Ge(100)-(2×1) with the dangling bond of every dimer atom saturated by one H, Si atom (in Cl5Si2; bonded to 3 Cl and Si) of the adsorbed product of the step Ge-H* + Si2Cl6 → Ge-Si(SiCl3)Cl2* + HCl (SiCl3 = trichlorosilyl), adsorbed at an areal density of 0.78/nm² | r2SCAN+rVV10 (remark: the product may have lower forms) | length of the shortest silicon–chlorine bond 2.03 Å | Si-Cl bond length (max) 2.05 Å | bond distance R(Si–Si) 2.33 Å | height above the topmost non-hydrogen atom of the adsorbate-free surface 3.9 Å
O-covered Ir(111) (0.25 ML, fcc sites, 2×2), Si atom (bonded to 2 Cl, and to O and Ir of the surface) of intact adsorbed SiCl2, adsorbed at an areal density of 0.98/nm² | r2SCAN+rVV10 (remark: a bond of the surface opens) | length of the shortest silicon–chlorine bond 2.03 Å | Si-Cl bond length (max) 2.19 Å | adsorbate–substrate bond distance d(Si–O) 1.62 Å | adsorbate–substrate bond distance d(Si–Ir) 2.32 Å | height above the topmost non-hydrogen atom of the adsorbate-free surface 0.9 Å